1. Ag-Ni-Sn compound Ag2NiSn (Pmm2), (001)-plane biaxial strain: +3%: SevenNet-l3i5 (machine-learned potential) energy relative to the unstrained cell 8.606 meV/atom, mean in-plane stress, positive in tension 2.675 GPa